Calculated properties

At the PBEsol level, Zr5Al2SiN (#12) shows a cell volume per atom of 17 A^3/atom.
According to r2SCAN, LaAsSe (#62) has a B_0 of 68 GPa.
According to r2SCAN, PbO2 (lead(IV) oxide) (#87) has a B_0 of 74 GPa. In the lab, PbO2 (rutile type, P42/mnm) shows a bulk modulus of 175 GPa.
According to PBEsol, TiTa2Re2 (110) (#139) has a surface formation energy of 3.1 J m⁻².
According to r2SCAN, Pd5InAs (113) (#123) has a surface formation energy of 1.4 J m⁻².
At the r2SCAN level, InCrO3 (#148) shows a magnetic moment per atom of 0.0 μB/atom.
According to r2SCAN, BiSn4PTe4 (310) (#87) has a workfunction of 4.2 eV.
At the r2SCAN+rVV10 level, CsRu(CN)3 (110) (#217) shows a surface formation energy of 0.9 J m⁻².